Computed values

Within transition-state theory on rev-vdW-DF2//r²SCAN+rVV10 (no better than guessing on published processes), the initial uptake of bis(cyclopentadienyl)dimethylhafnium with no inhibitor on clean (0001) surface of cobalt in comparison with amorphous SiO2 bearing 4.1 OH per square nanometer (precursor at 10 Pa) (remark: this method missed its lab check on sticking probabilities; first steps on ideal surfaces, not a film's selectivity; one patch of a glass that a learned potential made; the slab has a lower form; this approach missed its lab check on selectivity; uptake on Co(0001) may be too high) is found to have a log10 of the relative uptake rate on Co(0001) versus SiO2 at 150 °C of 0.0, a log10 of the relative uptake rate on Co(0001) versus SiO2 at 250 °C of 0.1 and a log10 of the relative uptake rate on Co(0001) versus SiO2 at 350 °C of 0.4.